Computed values

According to GLLB-SC, Hf3S2Se2Te2 [C2, No. 5] has a hole eff. mass (directional harmonic avg.) of 0.303 mₑ. At the r²SCAN+D3(BJ) level, BiGaO3 [Pnma, No. 62] shows a hole eff. mass (directional harmonic avg.) of 1.227 mₑ. At the r2SCAN level, Cs2ThI6 [Fm-3m, No. 225] (remark: doubtful) shows a hole eff. mass (directional harmonic avg.) of 1.077 mₑ. According to LDA, HfSi2C3 [Imm2, No. 44] has a hole eff. mass (directional harmonic avg.) of 0.934 mₑ. According to r2SCAN, SnSiO4 [P63] has a hole eff. mass (directional harmonic avg.) of 3.025 mₑ. At the r2SCAN level, SrCaIn2Al2TeSe7 [P1] (remark: doubtful) shows a hole eff. mass (directional harmonic avg.) of 0.756 mₑ. At the PBEsol level, K4InBr5 [I4/m, No. 87] shows a hole eff. mass (directional harmonic avg.) of 0.717 mₑ, a Hill shear modulus of 7.69 GPa, a polycrystalline Young's modulus (Hill) of 19.96 GPa, a single-crystal elastic constant C11 of 34.11 GPa and a single-crystal elastic constant C12 of 9.86 GPa. According to PBEsol, KLiAgVO4 [I-4, No. 82] has a hole eff. mass (directional harmonic avg.) of 3.806 mₑ and a mixing energy relative to KAg2VO4 and KLi2VO4 in the I-42m structure of -16.22 meV/atom. According to r2SCAN, GeC7 [Cm, No. 8] has a hole eff. mass (directional harmonic avg.) of 0.518 mₑ and a mixing energy relative to Ge and C in the P63/mmc structure of 659.9 meV/atom. According to PBEsol, Pb6STe5 [P-3m1, No. 164] has a hole eff. mass (directional harmonic avg.) of 0.110 mₑ, a Hill shear modulus of 27.41 GPa, a polycrystalline Young's modulus (Hill) of 68.80 GPa, a single-crystal elastic constant C11 of 81.91 GPa and a single-crystal elastic constant C12 of 22.69 GPa. At the r²SCAN+D3(BJ) level, ZrPtSSe3 [Cm, No. 8] (remark: doubtful) shows a hole eff. mass (directional harmonic avg.) of 0.695 mₑ. According to optB88-vdW, InAl4AsPSb3 [Cm] (remark: doubtful) has a hole eff. mass (directional harmonic avg.) of 0.196 mₑ. According to PBEsol, BaSrSnO4 [Cmcm, No. 63] (remark: doubtful) has a hole eff. mass (directional harmonic avg.) of 1.383 mₑ. At the PBEsol level, AgCdHgAlS4 [Ama2, No. 40] shows a hole eff. mass (directional harmonic avg.) of 0.302 mₑ and a mixing energy relative to AgCd2AlS4 and AgHg2AlS4 in the Ama2 structure of -2.266 meV/atom. According to vdW-DF-C09, LiCdInSe3 [Cm, No. 8] (remark: doubtful) has a hole eff. mass (directional harmonic avg.) of 0.390 mₑ. At the r²SCAN+D3(BJ) level, ordered K0.5Rb0.5CdF3 [Fm-3m, No. 225] (remark: doubtful) shows a hole eff. mass (directional harmonic avg.) of 0.919 mₑ.